Simulation summary

| Crystal | Space group | Case | Theory | Remark | Result |
|---|---|---|---|---|---|
| Ba3Sn2O7 | I4/mmm | - | r²SCAN | - | mass per unit volume 6.81 g cm⁻³; decomposition energy (negative if stable) -1 meV per atom; cohesion energy 5.26 eV atom⁻¹ |
| Ga9Co3Sm2 | Cmcm | - | r²SCAN | 4f levels left out | computed VBM–CBM gap 0.00 eV |
| InYO3 | P6_3/mmc | - | r2SCAN+rVV10 | - | magnetic moment 0.00 μ_B/atom |
| RbGd2CuTe4 | Cmcm | - | r²SCAN | - | mass per unit volume 6.14 g cm⁻³; decomposition energy (negative if stable) -4 meV per atom; cohesion energy 4.08 eV atom⁻¹ |
| Mn2RuAl3 | Pmma | - | r²SCAN | - | E_f -0.47 eV atom⁻¹ |
| V5Ti | C2/m | (11-2)-oriented surface | r²SCAN | - | E_vac − EF 4.49 eV |
| In4CdSb4S | Cm | - | r2SCAN+rVV10 | - | mass per unit volume 5.55 g cm⁻³; decomposition energy (negative if stable) 35 meV per atom; cohesion energy 2.90 eV atom⁻¹ |
| Fe4Mn5O12 | P-1 | - | r2SCAN+U | - | magnetic moment 0.14 μ_B/atom |
| IrMnO4 | Cmmm | - | r²SCAN | - | computed VBM–CBM gap 0.00 eV |
| OsWB4 | P-6m2 | - | r²SCAN | - | cell volume per atom 9.2 Å^3/atom |
| CrSr3Se5 | P6_3/mcm | - | r²SCAN | - | mass per unit volume 5.21 g cm⁻³; decomposition energy (negative if stable) 97 meV per atom; cohesion energy 4.11 eV atom⁻¹; DOS at EF 0.06 per eV per atom |
| AlSiTe | R-3m | - | G0W0@r2SCAN | - | computed direct–fundamental quasiparticle gap difference (G₀W₀, electron–hole interaction neglected) 0.27 eV |
| SnCo8Sc3 | P3m1 | - | r²SCAN | - | maximum local magnetic moment 1.83 μ_B; μ_0M_s 0.79 T; magnitude of the spin polarisation of the Fermi-level density of states 67 %; ferromagnetic stabilization energy relative to the lowest competing magnetic order 31.9 meV per magnetic atom |
| VMgO3 | P-1 | - | r²SCAN | - | mass per unit volume 4.12 g cm⁻³; decomposition energy (negative if stable) 23 meV per atom; cohesion energy 5.77 eV atom⁻¹ |
| BiAgBr4 | P2/m | - | r2SCAN+rVV10 | - | K0 18 GPa |
| LaMgNi4 | F-43m | (211) surface | r²SCAN | - | surface energy 1.54 J/m^2 |